DFT results

1. W<sub>2</sub>TaN<sub>3</sub> (P-6m2), neutral hydrogen interstitial, 24-atom supercell, referenced to the pure elements: PBE formation energy 1.7 eV
2. hexagonal GaN, neutral copper interstitial, 36-atom simulation cell, Ga-rich chemical potentials: PBEsol formation energy 5.7 eV
3. TaK<sub>3</sub>Sb<sub>2</sub>O<sub>9</sub> (P-3m1), neutral vacancy on the oxygen sublattice (next to 2 Sb), 30-atom supercell, referenced to the pure elements: PBE (remark: doubtful: it includes the strain energy of another functional's geometry) formation energy 2.3 eV
4. ordered Sn<sub>0.75</sub>Ge<sub>0.25</sub>O<sub>2</sub> (Cmmm), neutral vacancy on the oxygen sublattice (site 1 of 3), 24-atom supercell, referenced to the pure elements: PBE+D3(BJ) (remark: doubtful: it includes the strain energy of another functional's geometry) formation energy 3.7 eV
5. Al<sub>2</sub>O<sub>3</sub> (R3m), neutral vacancy on the oxygen sublattice (site 3 of 3), 35-atom simulation cell, Al-rich chemical potentials: r2SCAN formation energy 2.0 eV
6. TaNbTiN3 (P3), neutral Ti vacancy, 36-atom cell, from the pure elements: RPBE (remark: doubtful: it includes the strain energy of another functional's geometry) formation energy 5.7 eV
7. Hf<sub>2</sub>S (P6<sub>3</sub>/mmc), neutral vacancy on the hafnium sublattice, 24-atom simulation cell, S-rich chemical potentials: PET-OMat-S (machine-learned potential) formation energy 1.2 eV
8. Ta3NbC4 (I4/mmm), neutral Ta vacancy (site 2 of 2), 32-atom cell, from the pure elements: LAK (remark: doubtful: it includes the strain energy of another functional's geometry) formation energy 3.6 eV
9. BaSrRh4Ge4 (C2/m), neutral Ge vacancy (site 1 of 2), 30-atom cell, from the pure elements: PBEsol formation energy 2.9 eV
10. Sn<sub>3</sub>Se<sub>2</sub>Te (Immm), neutral antisite selenium on the tellurium sublattice, 30-atom supercell, referenced to the pure elements: PET-OMAD-S (machine-learned potential) formation energy -0.4 eV
11. TaGe<sub>2</sub> (P3<sub>2</sub>12), neutral carbon interstitial, 27-atom simulation cell, Ta-rich chemical potentials: r2SCAN formation energy 3.7 eV
12. ordered InGa<sub>0.5</sub>Al<sub>0.5</sub>O<sub>3</sub> (P-6m2), neutral antisite aluminum on the indium sublattice, 30-atom supercell, referenced to the pure elements: LDA (remark: doubtful: it includes the strain energy of another functional's geometry) formation energy -3.0 eV
13. Al<sub>3</sub>MgB<sub>8</sub> (Pmmm), neutral antisite magnesium on the aluminum sublattice (site 2 of 2), 48-atom supercell, referenced to the pure elements: PET-OMat-S (machine-learned potential) formation energy -0.4 eV
14. Ti<sub>3</sub>Mg<sub>2</sub>O<sub>8</sub> (P6<sub>3</sub>mc), neutral vacancy on the magnesium sublattice (4-fold site), 26-atom supercell, referenced to the pure elements: LAK (remark: doubtful: it includes the strain energy of another functional's geometry) formation energy 8.9 eV
15. ordered Ge<sub>0.75</sub>Si<sub>0.25</sub> (P-4m2), neutral vacancy on the germanium sublattice (next to 2 Ge and 2 Si), 32-atom simulation cell, Ge-rich chemical potentials: r2SCAN (remark: doubtful: it includes the strain energy of another functional's geometry) formation energy 3.8 eV
16. SiC (I-4m2), neutral vacancy on the silicon sublattice, +1% biaxial (001) strain, 32-atom supercell, Si-rich conditions: PBE formation energy 7.6 eV
17. HfTi2GeO8 (Cmm2), neutral O vacancy (site 1 of 4), 24-atom cell, from the pure elements: TPSS (remark: doubtful: it includes the strain energy of another functional's geometry) formation energy 4.0 eV
18. B2 RuAl (Pm-3m), neutral N interstitial, 32-atom cell, Al-rich: r2SCAN (remark: doubtful) formation energy 0.4 eV
19. NbWCN (Pmm2), neutral C vacancy, 32-atom cell, from the pure elements: PBEsol formation energy 2.9 eV
20. wurtzite SiGe (P63mc), neutral Si interstitial, 48-atom cell, Ge-rich: PET-OMat-S (machine-learned potential) formation energy 2.7 eV
21. C16 FeZr<sub>2</sub>, neutral hydrogen interstitial, 24-atom simulation cell, Zr-rich chemical potentials: LDA (remark: doubtful: it includes the strain energy of another functional's geometry) formation energy -0.7 eV
22. Al<sub>8</sub>MoTi<sub>3</sub> (Amm2), neutral antisite titanium on the aluminum sublattice (next to 8 Al, 2 Mo and 2 Ti), 36-atom supercell, referenced to the pure elements: r2SCAN formation energy 0.2 eV
23. Al<sub>5</sub>GaAs<sub>6</sub> (C2/m), neutral arsenic self-interstitial, 36-atom supercell, referenced to the pure elements: PBE+D4 (remark: doubtful: it includes the strain energy of another functional's geometry) formation energy 1.2 eV
24. PdTeSe (P3m1), neutral hydrogen interstitial, 27-atom supercell, referenced to the pure elements: WC (remark: doubtful: it includes the strain energy of another functional's geometry) formation energy 0.5 eV
25. ordered LiTa<sub>0.5</sub>Nb<sub>0.5</sub>O<sub>3</sub> (R3), neutral vacancy on the lithium sublattice (site 2 of 2), 40-atom supercell, referenced to the pure elements: PBE (remark: doubtful: it includes the strain energy of another functional's geometry) formation energy 5.1 eV
26. AlInO<sub>3</sub> (P1), neutral antisite indium on the aluminum sublattice (4-fold site), 30-atom supercell, referenced to the pure elements: r2SCAN formation energy 3.8 eV
27. ordered In<sub>0.5</sub>Ga<sub>0.5</sub>Te (Pm), neutral vacancy on the gallium sublattice (site 3 of 3), 24-atom supercell, referenced to the pure elements: r2SCAN (remark: doubtful: it includes the strain energy of another functional's geometry) formation energy -0.3 eV
28. SnZrSr<sub>2</sub>O<sub>6</sub> (I4/m), neutral vacancy on the strontium sublattice, 30-atom supercell, referenced to the pure elements: MACE-MPA-0 (machine-learned potential) formation energy 8.0 eV
29. SnNi<sub>2</sub>Sc<sub>2</sub> (P4/mbm), neutral vacancy on the tin sublattice, 30-atom supercell, referenced to the pure elements: r2SCAN (remark: doubtful: it includes the strain energy of another functional's geometry) formation energy 2.8 eV
30. polar orthorhombic ZrO<sub>2</sub>, neutral vacancy on the oxygen sublattice (4-fold site), 24-atom simulation cell, O-rich chemical potentials: r2SCAN (remark: doubtful: it includes the strain energy of another functional's geometry) formation energy 6.3 eV
31. ordered ZnSe<sub>0.25</sub>S<sub>0.75</sub> (P-43m), neutral antisite selenium on the sulfur sublattice, 32-atom supercell, referenced to the pure elements: r²SCAN+D4 formation energy 0.4 eV
32. In<sub>2</sub>CuO<sub>4</sub> (Fd-3m), neutral vacancy on the copper sublattice, 28-atom supercell, referenced to the pure elements: LDA (remark: doubtful: it includes the strain energy of another functional's geometry) formation energy 3.5 eV